First-principles data

Task: estimate the one-shot HSE06 on r²SCAN+rVV10 orbitals and geometries result for a freestanding (001)-oriented tetragonal HfO₂ (P42/nmc) thin film with a thickness of 6 cation layers (top and bottom surfaces each with 1 H₂O added per 25 Å², Miller indices of the 3.6 × 3.6 × 5.2 Å cell) (remark: not checked against measurements).
Answer: energy of the uncleaved crystal above the bulk monoclinic phase (space group P21/c) 155.5 meV per cation

Q: What does LDA on r²SCAN+rVV10 geometries give for a freestanding Hf₀.₅Zr₀.₅O₂ membrane with (001) faces and 2 cation layers, derived from the antipolar orthorhombic Pbca polymorph (Miller indices referred to a 10.0 × 5.2 × 5.1 Å cell, alternating Hf and Zr planes, clean surface) (remark: not checked against measurements)?
A: The energy of the uncleaved crystal above the bulk monoclinic phase (space group P21/c) is 27.2 meV per cation.

Q: What does r²SCAN+rVV10 give for a freestanding ZrO₂ membrane with (001) faces and 2 cation layers, derived from the antipolar orthorhombic Pbca polymorph (indices defined for lattice constants 10.1, 5.3, 5.1 Å, nothing adsorbed) (remark: not checked against measurements)?
A: The energy of the uncleaved crystal above the bulk monoclinic phase (space group P21/c) is 21.0 meV per cation.